Calculated properties

Compound; Symmetry; System; Method; Remark; Result
B₂AsBi; R3m; +2% axial strain along [112̄0] at fixed cross-section; DFT-PBEsol; -; "elastic strain energy 4.429 meV/atom; longitudinal stress in uniaxial tension (+) or compression (−) 4.066 GPa"
ScTe₂; Immm; +1.5% axial strain along [010] at fixed cross-section; SevenNet-l3i5 (machine-learned potential); -; "elastic strain energy 2.155 meV/atom; longitudinal stress in uniaxial tension (+) or compression (−) 1.633 GPa"
Ba2ScTaO6; P4/mmm; -1.5% uniaxial strain along [001], other dimensions held; DFT (r2SCAN); -; "elastic strain energy 3.268 meV/atom; longitudinal stress in uniaxial tension (+) or compression (−) -4.393 GPa"
SiSb4Te7; P-3m1; -2.4% biaxial strain in the (0001) plane; rev-vdW-DF2; -; "elastic strain energy 8.555 meV/atom; mean in-plane stress (negative in compression) -1.870 GPa"
CsH₅P₂O₈; P1̄; under biaxial strain of -1.5% in the (100) plane; DFT-PBEsol; -; "elastic strain energy 0.831 meV/atom; mean in-plane stress (negative in compression) -0.416 GPa"
NiCuAl₄; P3m1; under biaxial strain of -2% in the (101̄0) plane; DFT-PBEsol; doubtful; elastic strain energy 7.248 meV/atom
Mo₅Ni₄; I4/mmm; -2% uniaxial strain parallel to [110]; PET-OMat-S (machine-learned potential); -; "elastic strain energy 2.712 meV/atom; longitudinal stress in uniaxial tension (+) or compression (−) -2.869 GPa"
AlIn₂GaP₃Sb; Pm; (001) biaxial strain, ε_∥ = +1.6%, ε_⊥ = 0; DFT (r2SCAN); -; "elastic strain energy 6.544 meV/atom; mean in-plane stress (negative in compression) 2.518 GPa"
MnCo₃; P6₃/mmc; under biaxial strain of +2% in the (0001) plane; MACE-MPA-0 (machine-learned potential); -; "elastic strain energy 7.834 meV/atom; mean in-plane stress (negative in compression) 5.428 GPa"
monoclinic BaBiO₃; C2/m; (001) biaxial strain, ε_∥ = +3%, ε_⊥ = 0; DFT (r2SCAN); -; "elastic strain energy 21.68 meV/atom; mean in-plane stress (negative in compression) 6.868 GPa"
Sc3Ti5N8; R-3m; +2% uniaxial strain along [1-100], other dimensions held; MACE-MPA-0 (machine-learned potential); -; "elastic strain energy 5.563 meV/atom; longitudinal stress in uniaxial tension (+) or compression (−) 8.493 GPa"
CsSrH₃; Pm3̄m; +2% axial strain along [001] at fixed cross-section; DFT (r2SCAN); -; "elastic strain energy 0.803 meV/atom; longitudinal stress in uniaxial tension (+) or compression (−) 0.866 GPa"
Na2CrO4; R-3; +1% biaxial strain in the (0001) plane, other dimensions held; DFT (r2SCAN); -; "elastic strain energy 0.723 meV/atom; mean in-plane stress (negative in compression) 0.762 GPa"
orthorhombic perovskite SrZrO₃; Pnma; +2.4% axial strain along [100] at fixed cross-section; DFT-PBEsol; -; "elastic strain energy 6.374 meV/atom; longitudinal stress in uniaxial tension (+) or compression (−) 6.129 GPa"
Cu₄Al; R3̄m; +3.6% shear, axes [0001] and [112̄0]; EAM (force field); -; "elastic strain energy 2.487 meV/atom; shear stress 1.783 GPa"
MnPd3Zn4; P4/mmm; +2% biaxial strain in the (001) plane; MACE-MPA-0 (machine-learned potential); -; "elastic strain energy 2.146 meV/atom; mean in-plane stress (negative in compression) 1.373 GPa"